{"formula": "β-Si₃N₄ (0001) facet functionalized with NH₂ at 6.0/nm² and NH at 6.0/nm²", "case": "surface N atom (bonded to 2 H and Si, and to Al of the adsorbate; donating an H bond to N; level with the adsorbate-free surface's top heavy atom) beside intact adsorbed AlMe2Cl, surface coverage 0.67 nm⁻²", "xc": "r2SCAN ΔSCF on r2SCAN+rVV10 geometries", "remark": "its lab check passed, but had no case like this", "E_B(N 1s) (adsorbate-free surface E_vac = 0, calibrated to one experimental line) [eV]": 402.85, "N 1s relative binding energy (substrate line set to zero) [eV]": 2.43, "ΔBE_initial(N 1s) vs. substrate peak [eV]": 1.70, "final-state component of the N 1s CLS (referenced to the substrate line) [eV]": 0.73}
{"formula": "amorphous SiO₂ surface with Si-CH₃ species at an areal density of 4.1 nm⁻²", "case": "N atom (in a molecule with no bond to the surface; bonded to 2 C and Sn; one of 4 alike) of intact adsorbed Sn(NMe2)4, surface coverage 0.69 nm⁻²", "xc": "HSE06 ΔSCF on r2SCAN+rVV10 geometries", "remark": "its lab check passed, but had no case like this; one small patch, and a learned potential made the glass", "E_B(N 1s) (adsorbate-free surface E_vac = 0, calibrated to one experimental line) [eV]": 402.83}
{"formula": "pristine Ru(0001)", "case": "N atom (bonded to N and O, and to Ru of the surface) of intact adsorbed N2O, surface coverage 0.99 nm⁻²", "xc": "r2SCAN ΔSCF on r2SCAN+rVV10 geometries", "remark": "at best metastable, as a reacted form is lower", "binding energy of the N 1s photoemission line (zero at the Fermi level, calibrated using one measured line) [eV]": 399.06}
{"formula": "bare monoclinic HfO2(-111)", "case": "N atom (in C2H6N; bonded to 2 C, and to Hf of the surface) of the adsorbed product of the step HfCp(NMe2)3 → Hf(C5H5)(NMe2)2* + NMe2*, coverage 0.76 per nm²", "xc": "PBEsol ΔSCF on r2SCAN+rVV10 geometries", "remark": "its lab check passed, but had no case like this; the product may have lower forms", "E_B(N 1s) (adsorbate-free surface E_vac = 0, calibrated to one experimental line) [eV]": 402.34}